Computed values

Formula & Case & Theory & Remark & Core-level O 1s binding energy (from the vacuum level of the adsorbate-free surface, calibrated to one measured line) [eV] & Core-level O 1s binding-energy shift (relative to the substrate's own line) [eV] \\
\hline
α-cristobalite SiO2(101) with 4.9 single silanols per nm² & O atom (in C6H20Hf2N3O3; bonded to 2 Hf) of the adsorbed product of the step Hf-O-H* + Hf(NMe2)4 → Hf-O-Hf(NMe2)3* + HNMe2 (earlier: HfCl4 binds at O-H and loses Cl as HCl, then H2O replaces the grafted group's Cl with OH, releasing HCl (three times)), coverage 0.61 per nm² & PBEsol ΔSCF on r²SCAN+rVV10 geometries & its lab check passed, but had no case like this; the product may have lower forms & 535.64 & -2.30 \\